Computed values

GaP (F-43m) with Mg replacing 3.12% of the Ga atoms (7.7×10²⁰ cm⁻³), periodic charge-neutral doping, pristine r2SCAN lattice constants, SOC not included by HSE06 on r2SCAN geometries (remark: not checked against measurements) => valence band maximum relative to the Fermi level 0.208 eV, EC − EF 2.437 eV
ZnTe (F-43m) with Sb on 3.12% of the Te sites (5.6×10²⁰ cm⁻³), periodic array of neutral dopants, at the undoped r2SCAN+rVV10 lattice, no spin-orbit coupling by DFT-r2SCAN (remark: not checked against measurements) => valence band maximum relative to the Fermi level 0.137 eV, EC − EF 1.910 eV